DFT results

Crystal  Symmetry  Functional  Theoretical volume deformation potential of the minimum direct band gap [eV]
Ba3Hf2O7  I4/mmm, No. 139  r2SCAN meta-GGA  -0.47